Crystal  Space group  System  Theory  Remark  Result
WMoNi2  P4/mmm  Fe substituting for W, 1 in 8  r2SCAN+rVV10  -  density of states within about 0.4 eV of the Fermi level 0.893 states/eV per atom; spin polarisation near the Fermi level -1.92 %; largest spin moment on one atom 2.934 μB
Pt3Cu8  C2/m  -  r2SCAN  -  density of states within about 0.4 eV of the Fermi level 0.341 states/eV per atom
Hf₄ZnN₂  P2₁/m, no. 11  neutral missing zinc atom, supercell of 28 atoms  PBEsol  -  density of states within about 0.4 eV of the Fermi level 0.349 states/eV per atom
Fe₂CrCSn  P4/mmm, no. 123  neutral chromium-on-tin antisite, supercell of 30 atoms  HSE06  -  density of states within about 0.4 eV of the Fermi level 0.341 states/eV per atom; spin polarisation near the Fermi level -12.75 %; net spin moment of the cell 51.36 μB; largest spin moment on one atom 2.997 μB
PuH₃  P6₃/mmc, no. 194  carbon on the hydrogen site (9-fold site), 16.7% C doping  LDA (VWN)  not the ground state  density of states within about 0.4 eV of the Fermi level 1.225 states/eV per atom; spin polarisation near the Fermi level 90.68 %; net spin moment of the cell 8.864 μB; largest spin moment on one atom 4.272 μB
Sc3Pd4Ag  R-3m  Ni substituting for Pd (next to 3 Ag, 6 Pd and 5 Sc), 1 in 16  WC  -  density of states within about 0.4 eV of the Fermi level 0.607 states/eV per atom
Sc₅Si₃  P6₃/mcm, no. 193  -  SCAN+rVV10  -  density of states within about 0.4 eV of the Fermi level 0.605 states/eV per atom
UIrSn  P-62m  Fe substituting for Ir (next to 6 Sn and 3 U), 16.7% Fe  PBEsol  -  density of states within about 0.4 eV of the Fermi level 1.879 states/eV per atom; spin polarisation near the Fermi level 74.44 %; net spin moment of the cell 11.53 μB; largest spin moment on one atom 1.778 μB